Calculated properties

1. Ga3AlAs4 (I-42m), +2% uniaxial strain along [100]: GFN1-xTB (tight binding) minimum optical phonon frequency ω_min at the Γ point (imaginary modes negative) 59.77 1/cm
2. CdNiCl4 (C2/m, #12), -1.2% strain applied along the [010] axis: rVV10 minimum optical phonon frequency ω_min at the Γ point (imaginary modes negative) 73.72 1/cm
3. ordered Ga0.5Al0.5Sb (P3m1, #156), (10-10) in-plane biaxial strain of -1.5%: PET-OMAD-S (machine-learned potential) minimum optical phonon frequency ω_min at the Γ point (imaginary modes negative) 28.88 1/cm
4. HfSiO4 (P-6m2, #187): PBEsol minimum optical phonon frequency ω_min at the Γ point (imaginary modes negative) 18.09 1/cm, average ε∞ 2.248, isotropically averaged refractive index n(λ → ∞) 1.499, double refraction (ne − no) 0.006; vs experiment: HfSiO4 (phase not stated): electronic permittivity 3.8